{"compound": "zincblende silver iodide", "observed": "band gap = 2.8 eV (zincblende)", "method": "HSE06@PBE", "calculated energy band gap [eV]": 2.4}
{"compound": "La2ScLuO6", "space_group": "Pm, #6", "method": "HSE06", "calculated energy band gap [eV]": 5.2}
{"compound": "zincblende Si0.5Ge0.5(110) slab", "system": "17.8 Å film, hydrogen-capped", "observed": "Si0.5Ge0.5 (alloy, amorphous): optical gap = 1.45 eV (film, hydrogenated a-Si,Ge:H, about 50 at.% Ge, glow discharge, Tauc plot)", "method": "r2SCANh", "calculated energy band gap [eV]": 1.5}
{"compound": "GeBrI", "space_group": "P3m1, #156", "system": "2D sheet, 2 layers", "method": "HSE06@PBE", "calculated energy band gap [eV]": 2.7}